Formula  Space group  Method  Magnetic moment [μB per atom]
BeGa2Te2  Cm  r2SCAN+rVV10  0.00